We ran transition-state theory on rev-vdW-DF2//r2SCAN+rVV10 on tetrakis(dimethylamido)hafnium adsorbed on a full inhibitor layer of bis(dimethylamino)dimethylsilane (bound by SiMe2(NMe2)2 + H* → SiC4H12N* + C2H7N; 2.1 per nm²) on amorphous SiO2 with 4.1 OH per nm² (1.45 nm² cell, gas at 10 Pa) (remark: not checked against measurements; one patch of a glass that a learned potential made; the slab has a lower form; with estimated vibrations) and found that its log10 of the equilibrium fractional coverage by the intact molecule, ignoring reactions (250 °C) is -10.0.